DFT results

Compound	Space group	Theory	Result
Ba2 La1 O3	Immm, orthorhombic	DFT-r2SCAN	O a-axis RMS displacement at 298 K 0.097 Å; rms displacement of O along the b axis at 298 K 0.122 Å; √⟨u_c²⟩ of O at 298 K 0.099 Å
Cu1 H2 O12 Se4 Sr2	P1̄, triclinic	DFT-r2SCAN	O a-axis RMS displacement at 298 K 0.118 Å; rms displacement of O along the b axis at 298 K 0.122 Å; √⟨u_c²⟩ of O at 298 K 0.133 Å
Cl7 Cs1 Ti2	P2₁/m, monoclinic	r²SCAN+U+rVV10	Cs a-axis RMS displacement at 298 K 0.174 Å; rms displacement of Cs along the b axis at 298 K 0.165 Å; √⟨u_c²⟩ of Cs at 298 K 0.160 Å; Ti a-axis RMS displacement at 298 K 0.130 Å; rms displacement of Ti along the b axis at 298 K 0.114 Å; √⟨u_c²⟩ of Ti at 298 K 0.135 Å
Cu1 La1 Se2	P2₁/c, monoclinic	r²SCAN+rVV10	La a-axis RMS displacement at 298 K 0.100 Å; rms displacement of La along the b axis at 298 K 0.138 Å; √⟨u_c²⟩ of La at 298 K 0.085 Å; Cu a-axis RMS displacement at 298 K 0.119 Å; rms displacement of Cu along the b axis at 298 K 0.174 Å; √⟨u_c²⟩ of Cu at 298 K 0.117 Å